DFT results

When the step in which adsorbed CHC(CF3)O and adsorbed O react to give adsorbed CC(CF3)O and adsorbed OH on Ir(111) is calculated with rev-vdW-DF2, the TS C···H distance (bond cleavage) is 1.36 angstrom, the transition-state H–O distance for the bond being formed is 1.30 angstrom, the absolute value of the transition-state imaginary frequency, frozen slab is 1592 1/cm, the net QTAIM charge on the adsorbate in the transition state is -1.33 e and the E_ZPE(TS) − E_ZPE(IS) is -0.20 eV.
We ran rev-vdW-DF2 on the reaction Mo((CH3)3CN)2(N(CH3)2)2* → Mo(CH3C(CH2)(CH3)N)((CH3)3CN)(N(CH3)2)2* + H* on Mo(110) precovered with 24.0 B per nm² (1.75 nm² surface supercell) (remark: the search may have missed a lower arrangement of the layer) and found that its TS C···H distance (bond cleavage) is 1.42 angstrom, its absolute value of the transition-state imaginary frequency, frozen slab is 1121 1/cm, its net QTAIM charge on the adsorbate in the transition state is -0.42 e and its E_ZPE(TS) − E_ZPE(IS) is -0.14 eV.